Task: estimate the PBEsol result for In_Mg in SrMg2Rh (space group Cmcm, no. 63) (1 in 16).
Answer: electronic DOS in a window of about ±0.4 eV centered on the Fermi energy 0.523 states/eV per atom

Task: estimate the HSE06 result for Ta_Mo^{0} (next to 5 Ge and 4 Si) in TaMo3Si2Ge6 (space group Pm, no. 6) (24-atom cell).
Answer: electronic DOS in a window of about ±0.4 eV centered on the Fermi energy 0.214 states/eV per atom

Q: What does PBEsol give for Ga6AlSn (space group P4/mmm, no. 123) (remark: doubtful)?
A: The electronic DOS in a window of about ±0.4 eV centered on the Fermi energy is 0.477 states/eV per atom.

Q: What does BEEF-vdW give for Ge substituting for Al (site 3 of 3) in SrAl12 (space group C2/m) (1 in 24)?
A: The electronic DOS in a window of about ±0.4 eV centered on the Fermi energy is 0.421 states/eV per atom.

Q: What does HSE06 give for V_Hf^{0} (12-fold site) in Hf5Se4 (space group I4/m, no. 87) (27-atom cell)?
A: The electronic DOS in a window of about ±0.4 eV centered on the Fermi energy is 0.403 states/eV per atom.

Q: What does PBEsol give for Y6P5As (space group C2/m, no. 12)?
A: The electronic DOS in a window of about ±0.4 eV centered on the Fermi energy is 0.117 states/eV per atom.

Task: estimate the PBEsol result for SrLa4Te5 (space group I4/mmm).
Answer: electronic DOS in a window of about ±0.4 eV centered on the Fermi energy 0.617 states/eV per atom

Task: estimate the r2SCAN result for Sn_Pt^{0} (8-fold site) in Pt2Ni3Sn4 (space group P3m1, no. 156) (36-atom cell).
Answer: electronic DOS in a window of about ±0.4 eV centered on the Fermi energy 0.436 states/eV per atom

Q: What does HSE03 give for Ge_Pb in Th5Pb3 (space group P63/mcm, no. 193) (1 in 12)?
A: The electronic DOS in a window of about ±0.4 eV centered on the Fermi energy is 0.618 states/eV per atom.

Task: estimate the HSE06 result for V_Bi^{0} (site 1 of 2) in Sr8ZnBi5 (space group I-4, no. 82) (28-atom cell).
Answer: electronic DOS in a window of about ±0.4 eV centered on the Fermi energy 0.454 states/eV per atom

Q: What does HSE06 give for Pt_Pd (next to 10 Pd and 2 V) in VPd8 (space group I4/mmm, no. 139) (1 in 24)?
A: The electronic DOS in a window of about ±0.4 eV centered on the Fermi energy is 0.673 states/eV per atom.

Q: What does PBEsol give for MnNi3 (space group I4/mmm, no. 139) (remark: not the ground state)?
A: The electronic DOS in a window of about ±0.4 eV centered on the Fermi energy is 1.564 states/eV per atom and the highest spin magnetic moment among all atomic sites is 2.685 μB.
Experimentally, MnNi3 (Cu3Au type, ordered, Pm-3m) has an ordered moment of 3.18 μB (for Mn, 298 K, neutron diffraction).